With PET-OMat-S (machine-learned potential), we obtain for Gd2B in R-3m an E_f of 0.04 eV/atom.
With vdW-DF-cx, we obtain for YZrIr2Al in I-4m2 (+2.4% uniaxial strain along [001], other dimensions held) a density of states N(E) averaged over approximately EF ± 0.2 eV of 0.715 states/eV per atom, a total energy per atom referenced to zero strain of 8.214 meV/atom and a σ_uniaxial (tensile > 0) of 5.454 GPa.
Calculations on Cu2CdTiS2Se2 in C2 with r2SCAN yield a lowest optical-branch frequency at the BZ center (negative for an imaginary mode) of 54.32 cm-1.
With r2SCAN, we obtain for 2H-BaNiO3 in P63/mmc (+1% biaxial strain in the (0001) plane) an out-of-plane strain normal to (0001) of -0.262 %.
With PET-OMAD-S (machine-learned potential), we obtain for Sr2CuO2Br in R-3m an elastic tensor component C44 of 16.92 GPa, an isotropic Poisson ratio (VRH) of 0.333, a polycrystalline longitudinal sound velocity of 4.201 km s⁻¹, a shear sound speed (polycrystalline) of 2.104 km s⁻¹ and an elastic Debye temperature θD of 252.0 K.
With r2SCAN, we obtain for TiWCAs in P63mc a density ρ of 10.01 g cm⁻³, an avg. NN distance rNN of 2.268 angstrom, a lattice parameter along the a axis of 3.234 angstrom, a c lattice constant of 11.67 angstrom and a mean distance d_avg of the 3 nearest atoms from the W site of 2.160 angstrom.
With rVV10, we obtain for Zn4S3Te in Pmm2 a mean atomic volume of 22.4 Å³/atom.
With DD-RSH-CAM, we obtain for SnCl2 in C2/m (+2.4% biaxial strain in the (100) plane, other dimensions held) a computed E_gap of 3.43 eV. In experiments on unstrained SnCl2 (Pnma), the band gap is 3.9 eV.
Calculations on Nb4InAlC2 in P-6m2 with MACE-MPA-0 (machine-learned potential) yield an elastic tensor component C44 of 87.05 GPa, an isotropic Poisson ratio (VRH) of 0.271, a polycrystalline longitudinal sound velocity of 6.109 km s⁻¹, a shear sound speed (polycrystalline) of 3.426 km s⁻¹ and an elastic Debye temperature θD of 455.0 K.
Calculations on CdCN2 in R-3m (-0.75% uniaxial strain along [11-20]) with r2SCAN (remark: without LO-TO splitting) yield a highest phonon wavenumber at q = 0 (without LO–TO splitting) of 2044 cm-1.
With HSE06, we obtain for Rb2NbCl3F in Immm an E_f of -1.69 eV/atom.
Calculations on CaPdSn in P4/nmm with HISS (remark: without LO-TO splitting) yield a highest phonon wavenumber at q = 0 (without LO–TO splitting) of 191 cm-1.
Calculations on K2ZnGeCl6 in R3 (+3% biaxial strain in the (10-10) plane) with PBEsol yield a total energy per atom referenced to zero strain of 1.352 meV/atom and an average of the two in-plane principal stresses (tension taken as positive) of 0.239 GPa.
With SCAN, we obtain for SnHgSeTe in P6_3mc (remark: doubtful: it includes the strain energy of another functional's geometry) an E_f of -0.13 eV/atom.
Calculations on In2Ga4PAs5 in P3m1 with HSE06 yield a computed direct band gap of 0.783 eV.
With LDA, we obtain for Cs2MoOBr5 in I4mm (remark: doubtful: it includes the strain energy of another functional's geometry) an E_f of -1.63 eV/atom.